{"formula": "trigonal GeIn₃SbSe₇", "sg": "P3m1", "xc": "rVV10", "remark": "doubtful: the gap is so narrow that the bands may be crossed or inverted", "calculated Eg^dir [eV]": 0.449}
{"formula": "In₂Ga₂SSe₃", "case": "nanosheet, -0.75% biaxial strain in its plane", "xc": "DFT (PBE)", "electron effective mass m* [m_0]": 0.22}
{"formula": "monoclinic SnSiO₄", "sg": "P2", "xc": "MACE-MPA-0 (machine-learned potential)", "cell volume per atom [Å3/atom]": 14.8}
{"formula": "rhombohedral NaH₆SeO₆F", "sg": "R3", "xc": "DFT (LDA)", "electron effective mass m* [m_0]": 0.85}